Simulation summary

Compound, Space group, Case, Method, Remark, E_vac − E_VBM [eV]
CdHg2ZnS4, "P3m1, trigonal", "(11-20)-oriented surface, 4.0 Å thick film", r²SCAN, -, 6.0
scheelite-type NdAsO4, -, "(001)-oriented surface, 5.7 Å thick film", HSE, -, 8.3
InGa4AsSb4, "R3m, rhombohedral", "(11-20)-oriented surface, 4.3 Å thick film", LDA, -, 5.0
Sc2STe2, "Cm, monoclinic", "2D form, 1 ML", r2SCAN+D3(BJ), doubtful, 5.3
WMo2S5Te, -, "neutral vacant sulfur site (site 5 of 5) in a sheet, 27-atom supercell", r²SCAN, doubtful, 5.2
Cs2CuAuCl6, I4/mmm, "(100) surface, 7.1 Å film", HSE, -, 6.7
Ga2SiSe, I-42d, "(110) surface, 6.0 Å film", GGA-PBEsol, -, 5.0
SrGe2P2, "R-3m, rhombohedral", "2D form, 2-layer stack", LDA, -, 4.2
Ag2HfCl6, -, sheet, BEEF-vdW, -, 7.2
M-type GdTaO4, C2/c, "(110) surface, 4.8 Å film", GGA-PBEsol, -, 5.1
In2SiS3, "P-1, triclinic", "2D form, 2-layer stack", HISS, -, 5.4
GaAl4N2P3, "I-4m2, tetragonal", "(100)-oriented surface, 5.4 Å thick film", HISS, -, 4.7
MgBe2Zn2S5, "R3m, rhombohedral", "(11-20)-oriented surface, 5.5 Å thick film", r2SCAN+D3(BJ), -, 6.4
Rb2SiF6, Fm-3m, "(110) surface, 11.9 Å film", r²SCAN, -, 8.5
alpha-HGaO2, Pnma, "(010) surface, 7.4 Å film", HSE12, -, 8.1
Pt2SSe3, -, "neutral vacant platinum site (next to 2 S and 4 Se) in a sheet, 24-atom supercell", TM, -, 5.3
GeO, -, "S substituting for O in a sheet, 1 in 16", GGA-PBEsol, doubtful, 5.6
AgSbS2, P4mm, "(100) surface, 8.2 Å film", WC, -, 4.9
Mg2Zn3S4Se, "I-4m2, tetragonal", "(100)-oriented surface, 7.8 Å thick film", GGA-PBEsol, -, 6.0
ReSeTe, P-1, "sheet, 2 layers", r2SCAN+D3(BJ), -, 5.0
SrPtO3, R-3, "(10-11) surface, 9.2 Å film", GGA-PBEsol, -, 5.0
NaCaP, "F-43m, cubic", "(110)-oriented surface, 19.0 Å thick film", LDA, -, 4.1
RbAlSbH, "R3m, rhombohedral", "(11-20)-oriented surface, 4.4 Å thick film", sX-LDA, -, 4.0
SbP, "R3m, rhombohedral", "2D form, 1 ML", LDA, doubtful, 5.5
Mo2S2SeTe, "Cm, monoclinic", "2D form, 1 ML", HSE06+D3, doubtful, 6.1
VPO5, -, "neutral V-on-P antisite in a sheet, 28-atom cell", r²SCAN, -, 8.1
CaCu2Si, "R-3m, rhombohedral", "(11-20)-oriented surface, 4.1 Å thick film", MS0, -, 3.7
Sn4GeS5Se5, "Cm, monoclinic", "2D form, 1 ML", rVV10, doubtful, 6.4
Hf2TiS4Se2, "C2/m, monoclinic", "2D form, 2-layer stack", HSE12s, -, 6.4
In4GaNAs4, "I-4, tetragonal", "(100)-oriented surface, 13.6 Å thick film", HSE03, -, 5.2
TeSe2, -, sheet, SCAN+rVV10, -, 5.9
Cs2TlAs, Amm2, "(010) surface, 5.6 Å film", GGA-PBEsol, -, 1.8